When an ultrathin sheet of monoclinic NiS$_{6}$F$_{2}$ [C2/m] (layer number N = 1) is calculated with HSE06 hybrid DFT (remark: not the ground state), the IP is 6.34 eV.

When the tetragonal LiTlSe$_{2}$ (110) surface [I-42d] (10.5 Å thick film) is calculated with HSE06 hybrid DFT, the IP is 6.49 eV.

We ran sX-LDA on the orthorhombic RbSb (001) surface [P2$_{1}$2$_{1}$2$_{1}$] (19.1 Å thick film) and found that its IP is 2.45 eV.

When an ultrathin sheet of monoclinic PdTeO$_{3}$ [P2$_{1}$/m] (layer number N = 1) is calculated with r2SCAN meta-GGA, the IP is 4.76 eV.

We ran r2SCAN meta-GGA on the (11-20) surface of Ga4AlPSb4 [R3m] (8.5 Å film) and found that its IP is 4.96 eV.

When the monoclinic Pb$_{4}$SnS$_{5}$ (110) surface [C2/m] (7.8 Å thick film) is calculated with DFT-LDA, the IP is 5.05 eV.

We ran SCAN on the (010) surface plane of orthorhombic CaO$_{2}$ (calcium dioxide) [Pna2$_{1}$] (3.6 Å thick film) and found that its IP is 5.51 eV.

When the hexagonal FrScSe$_{2}$ (11-20) surface [P6$_{3}$/mmc] (6.0 Å thick film) is calculated with N12-SX, the IP is 4.00 eV.